DFT results

| formula | space group | case | functional | remark | result |
|---|---|---|---|---|---|
| cesium silver lead chloride (Cs$_2$AgPbCl$_6$) | I4/m | Te substitutional on Cl (TeCl) (site 1 of 2), 1 in every 18 substituted | vdW-DF-cx | - | N(E) within ~0.4 eV of E$_F$ 0.302 states/eV per atom |
| MoAl$_5$ intermetallic | P6$_3$22 | W substitutional on Al (WAl) (site 3 of 3), 1 in every 30 substituted | r2SCAN+SOC | - | N(E) within ~0.4 eV of E$_F$ 0.277 states/eV per atom |
| Nb$_2$TiSiC$_4$ | P3m1 | neutral C vacancy defect (VC) (next to 4 Nb), cell size N$_{atoms}$ = 32 | MN15-L | - | N(E) within ~0.4 eV of E$_F$ 0.335 states/eV per atom |
| titanium vanadium carbide (Ti$_5$V$_2$C$_3$) | R$\bar{3}$m | B substitutional on C ($\mathrm{B_{C}}$) (site 1 of 2), 1 in every 12 substituted | r2SCAN+D3(BJ)-ATM | doubtful: the cells may differ in a second way, such as a distortion that only some of them made, so their differences needn't come from the stated change | N(E) within ~0.4 eV of E$_F$ 0.752 states/eV per atom |
| Pt$_5$Al$_3$ intermetallic | Pbam | - | HSE06 | - | N(E) within ~0.4 eV of E$_F$ 0.232 states/eV per atom |
| gold indium tin antimonide (Au$_4$In$_3$Sn$_3$Sb$_2$) | Cm | neutral Au vacancy defect (VAu) (next to 5 In and 3 Sb), cell size N$_{atoms}$ = 36 | vdW-DF-C09 | - | N(E) within ~0.4 eV of E$_F$ 0.413 states/eV per atom |
| Sc$_4$Sb$_3$S | Cmmm | - | vdW-DF3-opt2 | - | N(E) within ~0.4 eV of E$_F$ 0.375 states/eV per atom |
| Ca$_3$Ag$_2$Al$_9$ intermetallic | C2/m | - | LDA | - | N(E) within ~0.4 eV of E$_F$ 0.276 states/eV per atom |
| Ti$_4$C$_3$N | Pm$\bar{3}$m | neutral C on the N site (CN), cell size N$_{atoms}$ = 32 | LAK | - | N(E) within ~0.4 eV of E$_F$ 0.203 states/eV per atom |
| Sc$_3$Pt$_2$Ag$_3$ intermetallic | P31m | neutral Ag on the Pt site (AgPt), cell size N$_{atoms}$ = 24 | r2SCAN+SOC | - | N(E) within ~0.4 eV of E$_F$ 0.557 states/eV per atom |
| Co$_2$Pd$_7$Ni$_5$ intermetallic | P3m1 | Ag substitutional on Ni (AgNi) (site 5 of 5), x_Ag = 6.67% | PBEsol | - | N(E) within ~0.4 eV of E$_F$ 1.398 states/eV per atom; spin polarization ratio near the Fermi energy -59.46 %; total spin moment m$_s$ of the cell 27.5 Bohr magnetons; max. atomic spin moment m$_s$ 2.016 Bohr magnetons |
| V$_2$PdAg intermetallic | C2/m | - | HSE06 | - | N(E) within ~0.4 eV of E$_F$ 0.665 states/eV per atom |